DFT results

We ran HSE on a slab cut parallel to the (001) plane of La3Pt3P2 (about 8 Å thick (on the ordered crystal's own axes), with Pd for the outermost Pt) and found that its work function is 3.45 eV.
When tetragonal FePd4 in No. 87 is calculated with MEAM (force field), the atomic volume is 14.4 Å3/atom.
We ran HSE12s on the neutral V_O defect (site 5 of 5) in a sheet of B2S2O9 (52-atom cell) (remark: doubtful) and found that its ionisation energy is 10.19 eV.
When a tetragonal Fe4Co5(1 1 0) slab in No. 139 (11.9 Å film) is calculated with EV93, the N(E) within ~0.2 eV of EF is 0.737 states/eV per atom, the degree of spin polarisation around EF is -65.26 % and the max. atomic spin moment ms is 2.930 Bohr magnetons.
When the Ru_Co defect in orthorhombic LaCoC2 in No. 38 (1 in 8) is calculated with MGGAC, the N(E) within ~0.4 eV of EF is 0.408 states/eV per atom.
When the (100) surface of La3Fe2B2N3 in I4/mmm (7.3 Å film) is calculated with r²SCAN+rVV10, the work function is 2.71 eV.
When the neutral v_V defect (6-fold site) in hexagonal V3GaC2 in No. 194 (48-atom cell, from the pure elements) is calculated with r²SCAN, the ΔEf is 4.98 eV.
When a neutral H interstitial in Ti6BP2 in P-62m (27-atom cell, from the pure elements) is calculated with r²SCAN, the ΔEf is -0.16 eV.
We ran r²SCAN on the (001) surface of LaNiCu2 in P-1 (18.0 Å film) and found that its mean nearest-neighbour distance is 2.546 Å, its separation of the film's two opposite outermost atomic planes is 16.00 Å and its minimum distance between any two atoms is 2.391 Å.
We ran r²SCAN+D4 on tetragonal Ca2Cu4Si3P in No. 99 and found that its N(E) within ~0.4 eV of EF is 0.246 states/eV per atom.
When the Ru_Al defect in pseudobrookite-type aluminum titanate (1 in 12) is calculated with r²SCAN+rVV10, the calculated E_LUMO − E_HOMO is 0.847 eV.
When orthorhombic MgHf2In3 in No. 65 is calculated with rev-vdW-DF2, the N(E) within ~0.4 eV of EF is 0.382 states/eV per atom.
We ran AM05 on a neutral Te vacancy (site 1 of 4) in CdZn3Te4 in R3m (32-atom cell, from the pure elements) (remark: doubtful: it includes the strain energy of another functional's geometry) and found that its ΔEf is 2.86 eV.
We ran PET-OMat-S (machine-learned potential) on the Ti_Sc defect (site 1 of 3) in tetragonal Sc5ZrRh4 in No. 123 (1 in 20) and found that its substitutional energy is 0.62 eV.
We ran r²SCAN+D3(BJ) on an atomically thin sheet of ordered GaTe0.5Se0.25S0.25 and found that its ionisation energy is 5.73 eV.
When rhombohedral Ba6Sr8Ni in No. 148 is calculated with MACE-MPA-0 (machine-learned potential), the softest optical mode frequency at q = 0 (negative if unstable) is 39.60 1/cm.
We ran r²SCAN on a (100) film of Sr6MgAg (about 9 Å thick ({110} on the underlying tetragonal axes), with In for the outermost Mg) and found that its work function is 2.71 eV.
We ran r²SCAN+rVV10 on Ca3Cu2O5 in Immm and found that its N(E) within ~0.4 eV of EF is 0.186 states/eV per atom.
When a monoclinic Ti3Ta2C4(0 0 1) slab in No. 12 (13.0 Å film) is calculated with r²SCAN, the mean nearest-neighbour distance is 2.089 Å, the separation of the film's two opposite outermost atomic planes is 11.46 Å and the minimum distance between any two atoms is 2.017 Å.
We ran GGA-PBEsol on the neutral V_Se defect in triclinic Ge7S3SeTe3 in No. 1 (70-atom cell) and found that its average outward displacement of the defect's nearest neighbors is -0.589 Å and its largest host-atom relaxation distance is 3.096 Å.
When the (010) surface of Co2PtNi3 in Amm2 (6.4 Å film) is calculated with HSE (remark: doubtful: the run may have ended in a false, metastable or unconverged electronic or spin state), the work function is 4.36 eV.
When a slab cut parallel to the (001) plane of In2Se (indium(I) selenide) (about 9 Å thick, with Li for the outermost In) is calculated with GGA-PBEsol, the mean nearest-neighbour distance is 2.537 Å, the geometric thickness (center to center of the outermost atoms) is 7.595 Å and the nearest-neighbor distance between a substituted site and the rest of the film is 2.386 Å.
We ran GGA-PBEsol on tetragonal ScZn2Ga2 in No. 139 and found that its single-crystal elastic constant C33 is 182.1 GPa, its single-crystal elastic constant C44 is 53.71 GPa, its νH is 0.265, its longitudinal wave speed cL in a polycrystal is 4.999 km/s, its aggregate shear-wave velocity VS is 2.825 km/s and its Debye temperature ΘD from the average sound velocity is 367.5 K.
When a (110) film of Hf3RuPd2 (about 9 Å thick, with Pt for the outermost Pd) is calculated with GGA-PBEsol, the mean nearest-neighbour distance is 2.711 Å, the geometric thickness (center to center of the outermost atoms) is 6.977 Å and the nearest-neighbor distance between a substituted site and the rest of the film is 2.669 Å.